DFT results

We ran rev-vdW-DF2 on BiSe2 (space group C2/m) (-3.6% axial strain in the [010] direction) and found that its volume is 27.2 Å³/atom.